## As3Ga2AlN6 (Cm)
GGA-PBE results
atomic volume: 14 A^3/atom

## Pd2NiSi6 (Immm, orthorhombic)
GGA-PBE results
atomic volume: 15 A^3/atom

## Mn2CoNiAs2 (R3m, rhombohedral), at a pressure of 6 GPa
GGA-PBEsol results
atomic volume: 13 A^3/atom

## InBPSb (R3m, rhombohedral), at a pressure of 1.5 GPa
PBE+D3(BJ) results
atomic volume: 21 A^3/atom